We ran rev-vdW-DF2 on α-Sn [Fd-3m] and found that its TO phonon at Γ is 175 cm⁻¹ and its LO phonon at Γ is 175 cm⁻¹. When Sn (Fd-3m) is measured, the zone-centre TO phonon is 196 cm⁻¹ (α (diamond structure), 298 K, degenerate with LO) and the zone-centre LO phonon is 197 cm⁻¹ (α, 300 K).
We ran LDA on rutile MgF2 [P42/mnm] (remark: the highest polar mode's) and found that its TO phonon at Γ is 478 cm⁻¹.
When GdFeO3 (gadolinium iron oxide) [Pnma] is calculated with revPBE (remark: the highest polar mode's), the TO phonon at Γ is 487 cm⁻¹.
We ran HSE06+D3 on AlAs (aluminum arsenide) and found that its TO phonon at Γ is 376 cm⁻¹. In the lab, it shows a zone-centre TO phonon of 364 cm⁻¹ (zincblende).
When beta-GaN is calculated with PBE0, the TO phonon at Γ is 551 cm⁻¹. Experiment gives GaN (F-43m) a zone-centre TO phonon of 555 cm⁻¹ (zincblende, 298 K, Raman).
When NaCl-type BaO is calculated with PBE0, the TO phonon at Γ is 100 cm⁻¹. As measured, BaO (Fm-3m) has a zone-centre TO phonon of 4.32 THz (rock salt, 300 K, inelastic neutron scattering).
We ran revPBE on SiP2O7 [Pa-3] (remark: the highest polar mode's) and found that its TO phonon at Γ is 1147 cm⁻¹.
We ran r²SCAN0 on K2CrO4 [Pnma] (remark: the highest polar mode's) and found that its TO phonon at Γ is 1021 cm⁻¹.
When huebnerite WMnO4 is calculated with r²SCAN+D4 (remark: the highest polar mode's), the TO phonon at Γ is 833 cm⁻¹.
When orthorhombic FeYO3 [Pnma] is calculated with HSE06 (remark: the highest polar mode's), the TO phonon at Γ is 556 cm⁻¹.
When Cs2SO4 [Pnma] is calculated with r2SCAN (remark: the highest polar mode's), the TO phonon at Γ is 1132 cm⁻¹.
When brucite MgO2H2 [P-3m1] is calculated with PBE (remark: the highest polar mode's), the TO phonon at Γ is 3734 cm⁻¹.
We ran PET-MAD, harmonic, on a structure that the potential relaxed and DFT didn't on rock-salt SnTe [Fm-3m] (remark: too near zero to be told from an imaginary frequency) and found that its TO phonon at Γ is 7.10 cm⁻¹. Experimentally, SnTe (Fm-3m) has a zone-centre TO phonon of 3.2 meV (rock salt, 4 K).
When trigonal ZrLi2F6 is calculated with r²SCAN+D4 (remark: the highest polar mode's), the TO phonon at Γ is 496 cm⁻¹.
When B1 PbTe is calculated with r²SCAN+rVV10, the TO phonon at Γ is 34.7 cm⁻¹. As measured, PbTe (Fm-3m) has a zone-centre TO phonon of 31 cm⁻¹ (NaCl structure).
We ran rVV10 on zinc-blende AlP and found that its TO phonon at Γ is 423 cm⁻¹. Experimentally, AlP (F-43m) has a zone-centre TO phonon of 13.2 THz.
We ran r²SCAN0 on NaCl-type BaSe and found that its TO phonon at Γ is 109 cm⁻¹. As measured, it has a zone-centre TO phonon of 100 cm⁻¹.
We ran PBE on spinel Cr2CdO4 [Fd-3m] (remark: the highest polar mode's) and found that its TO phonon at Γ is 558 cm⁻¹.
We ran HSE06+D3 on Al2MgO4 spinel [Fd-3m] (remark: the highest polar mode's) and found that its TO phonon at Γ is 701 cm⁻¹.
When T′-phase CuNd2O4 is calculated with PBE0 (remark: the highest polar mode's), the TO phonon at Γ is 521 cm⁻¹.
We ran PBE+D3 on WOCl4 [I4] (remark: D3 may have made this false; the highest polar mode's) and found that its TO phonon at Γ is 791 cm⁻¹.
We ran r²SCANh on Cs2HfF6 (cesium hafnium fluoride) [P-3m1] (remark: the highest polar mode's) and found that its TO phonon at Γ is 475 cm⁻¹.
When TiS3 [P21/m] is calculated with r²SCAN+D4 (remark: the highest polar mode's), the TO phonon at Γ is 568 cm⁻¹.
When corundum-type Mg4Ta2O9 [P-3c1] is calculated with HSE06+D3 (remark: the highest polar mode's), the TO phonon at Γ is 793 cm⁻¹.